NbZrTe₄ [C2/m] by HSEsol -> DOS within ~0.2 eV of E_F 0.439 states/eV per atom
Bi₄Pt₂Rh, (001) surface slab, film thickness ~12 Å, plane indexed on the ordered lattice by DFT-r2SCAN -> DOS within ~0.2 eV of E_F 0.573 states/eV per atom
(110) Fe₄MoV₅ surface [P4/mmm], slab thickness = 8.2 Å by DFT-PBEsol -> DOS within ~0.2 eV of E_F 0.972 states/eV per atom, largest on-site spin moment 0.000 μ_B
ZnPdRhFe [F4̄3m] by DFT-r2SCAN -> DOS within ~0.2 eV of E_F 0.619 states/eV per atom, mean carrier speed at the Fermi energy 3.121 10⁵ m/s, spin polarization near the Fermi level -71.67 %, largest on-site spin moment 3.450 μ_B